## orthorhombic BiBr₂Cl [Pnma, orthorhombic]
HSE06 results
theoretical direct gap E_g^dir: 3.75 eV

## hexagonal Ba₂Mn₂CuAs₃ [P6₃/mmc, hexagonal]
HSE06 results
theoretical direct gap E_g^dir: 1.22 eV

## monoclinic Sr₂LaNbO₆ [P2₁, monoclinic]
HSE06 results
theoretical direct gap E_g^dir: 5.33 eV

## orthorhombic Rb₃TaO₄ [Pnma, orthorhombic]
HSE06 results
theoretical direct gap E_g^dir: 5.28 eV

## BeSiF6 [R-3]
HSE06 results
theoretical direct gap E_g^dir: 11.27 eV

## orthorhombic Cs₂Ni₃Se₄ [Fmmm, orthorhombic]
HSE06 results
theoretical direct gap E_g^dir: 2.31 eV

## monoclinic NaYP₂O₇ (sodium yttrium diphosphate) [P2₁, monoclinic]
HSE06 results
theoretical direct gap E_g^dir: 7.30 eV

## monoclinic LaIO₄ [Pc, monoclinic]
HSE06 results
theoretical direct gap E_g^dir: 3.35 eV